| formula | system | theory | remark | initial-state Zn 1s binding energy relative to the average for zinc in the defect-free film [eV] | initial-state contribution to the Zn 1s binding energy shift, referenced to the same atom with no defect present [eV] |
|---|---|---|---|---|---|
| non-crystalline In–Ga–Zn oxide with [In]:[Ga]:[Zn] = 1:3:6 | Zn atom (bonded to 4 O; 3.41 Å from the defect) at an O vacancy (charge +2; the missing O was bonded to 1 In and 2 Zn; nearest metals In at 2.1 Å, Zn at 2.3 Å, Zn at 3.0 Å, Ga at 3.3 Å and Zn at 3.4 Å) | DFT (r2SCAN) | not checked against measurements; a learned potential made the glass; without the cell's charged background, about 0.2 eV higher per unit of positive charge; with the core hole its sign may differ | -0.04 | 0.17 |
| amorphous InGaZnO4 (cooled at 3 K/ps) | Zn atom (bonded to 6 O; 3.46 Å from the defect) at an O vacancy (charge +2; the missing O was bonded to 2 In and 2 Ga; nearest metals Ga at 2.0 Å, Ga at 2.3 Å, In at 2.5 Å, In at 2.5 Å and Ga at 3.0 Å) | DFT (r2SCAN) | not checked against measurements; a learned potential made the glass; without the cell's charged background, about 0.2 eV higher per unit of positive charge; with the core hole its sign may differ | -0.37 | -0.23 |
| amorphous Ga-Zn mixed oxide with a molar Ga-to-Zn ratio of 1:1 | Zn atom (bonded to 4 O; 3.23 Å from the defect) at an O vacancy holding one H (charge -1; as H on metal; the missing O was bonded to 2 Ga and 2 Zn; nearest metals Ga at 1.3 Å, Zn at 1.8 Å, Zn at 2.1 Å, Zn at 3.2 Å and Zn at 3.4 Å) | DFT (r2SCAN) | not checked against measurements; a learned potential made the glass; metals trap two of the electrons, and in HSE06 such forms are almost never as stable as charge +1; without the cell's charged background, about 0.2 eV higher per unit of positive charge; with the core hole its sign may differ | 0.15 | 0.17 |
| amorphous Ga-Zn mixed oxide with a molar Ga-to-Zn ratio of 1:5 | Zn atom (bonded to 4 O; 3.57 Å from the defect) at interstitial H (charge -1; as H on metal; nearest metals Zn at 1.7 Å, Zn at 2.0 Å, Zn at 2.2 Å, Zn at 3.0 Å and Ga at 3.2 Å) | DFT (r2SCAN) | not checked against measurements; a learned potential made the glass; usually not the lowest form at this charge; without the cell's charged background, about 0.2 eV higher per unit of positive charge; with the core hole its sign may differ | -0.20 | -0.05 |
| non-crystalline In–Ga–Zn oxide with [In]:[Ga]:[Zn] = 3:1:2 | Zn atom (bonded to 4 O; 3.70 Å from the defect) at an O vacancy (charge +2; the missing O was bonded to 1 In, 1 Ga and 2 Zn; nearest metals Ga at 1.9 Å, In at 2.4 Å, Zn at 2.4 Å, Zn at 2.9 Å and Zn at 3.0 Å) | DFT (r2SCAN) | not checked against measurements; a learned potential made the glass; includes a lasting rearrangement of the glass; without the cell's charged background, about 0.2 eV higher per unit of positive charge; with the core hole its sign may differ | 0.11 | 0.03 |
| amorphous In-Zn mixed oxide with a molar In-to-Zn ratio of 1:1 | Zn atom (bonded to 4 O and 1 H; to 4 O without the defect; 1.84 Å from the defect) at interstitial H (charge -1; as H on metal; nearest metals Zn at 1.7 Å, Zn at 1.8 Å, In at 2.2 Å, Zn at 3.3 Å and Zn at 3.3 Å) | DFT (r2SCAN) | not checked against measurements; a learned potential made the glass; usually not the lowest form at this charge; includes a lasting rearrangement of the glass; without the cell's charged background, about 0.2 eV higher per unit of positive charge; with the core hole its sign may differ | 0.31 | 0.07 |
| amorphous In-Zn mixed oxide with a molar In-to-Zn ratio of 1:3 | Zn atom (bonded to 5 O; 2.54 Å from the defect) at an O vacancy holding two H (charge +2; as one H on metal and a hydroxyl; the missing O was bonded to 1 In and 3 Zn; nearest metals Zn at 2.0 Å, Zn at 2.3 Å, Zn at 2.4 Å, In at 2.4 Å and Zn at 3.2 Å) | DFT (r2SCAN) | not checked against measurements; a learned potential made the glass; without the cell's charged background, about 0.2 eV higher per unit of positive charge; with the core hole its sign may differ | -0.20 | 0.28 |
| non-crystalline In–Ga–Zn oxide with [In]:[Ga]:[Zn] = 5:1:6 | Zn atom (bonded to 4 O; 3.79 Å from the defect) at interstitial H (charge -1; as H on metal; nearest metals In at 2.1 Å, In at 2.2 Å, In at 2.2 Å, In at 2.9 Å and Zn at 2.9 Å) | DFT (r2SCAN) | not checked against measurements; a learned potential made the glass; usually not the lowest form at this charge; without the cell's charged background, about 0.2 eV higher per unit of positive charge; with the core hole its sign may differ | -0.15 | -0.04 |